First-principles data

When substitutional vanadium on the Ga site in beta-Ga₂O₃ (on the Ga site with 6 O neighbours at a mean 2.00 Å, net spin 1 μB at charge +1 and 2 μB at charge 0) is calculated with DD-r2SCAN (remark: such values missed their lab check), the spectral width of the emission at T = 0 K (e⁻ capture, initial q = +1) is 0.63 eV.
We ran r2SCAN+rVV10 on a C atom (in C2H6N; bonded to 3 H and N; one of 2 alike) of reacted Sn(NMe2)4 (split into C6H18N3Sn (on Al) and C2H6N (on Al)) on adsorbate-free Al (111) facet (coverage 0.91 per nm²) (remark: other products may be lower) and found that its d_min(C–H) is 1.09 Å, its maximum C–H bond length is 1.10 Å, its C–N bond length is 1.45 Å and its height above the topmost non-hydrogen atom of the adsorbate-free surface is 3.3 Å.